[vdW-DF2] SnZnSe2 in P3m1, No. 156, under 2 GPa pressure (remark: doubtful: the gap is so narrow that the bands may be crossed or inverted): theoretical band gap = 0.02 eV
[rev-vdW-DF2] TiSnPtTe6 in R3, No. 146: theoretical band gap = 0.00 eV
[DFT (r2SCAN)] LaPt2As in I-42d, No. 122 (remark: doubtful: the gap is so narrow that the bands may be crossed or inverted): theoretical band gap = 0.07 eV
[DFT (LDA)] Pb3SnSeTe2S in Pmm2, No. 25, -1.6% (001) biaxial strain (remark: doubtful: the cells may differ in a second way, such as a distortion that only some of them made, so their differences needn't come from the stated change): theoretical band gap = 0.00 eV
[HSE06+D3(BJ)] ZnN6 in P21/c, No. 14: theoretical band gap = 4.82 eV
[r2SCAN+SOC] Ba4Pt2AuZn in P-6m2, No. 187, +2.4% (11-20) biaxial strain: theoretical band gap = 0.00 eV
[optB88-vdW] ReMo3SSe7 in Pm, No. 6: theoretical band gap = 0.00 eV
[PBEsol+DMFT] LaCo in P63/mmc, No. 194, -1% (0001) biaxial strain: theoretical band gap = 0.00 eV
[HLE17] GeSi5C6 in P-4m2, No. 115: theoretical band gap = 2.23 eV
[hybrid DFT (HSE06)] In2SnF4 in I4/mmm, No. 139, lattice fixed to that of In2PbF4: theoretical band gap = 1.71 eV
[hybrid DFT (HSE06)] YTiCu6 in Pmm2: theoretical band gap = 0.00 eV
[r2SCANh] In2GaAl2P5 in I-4m2: theoretical band gap = 2.32 eV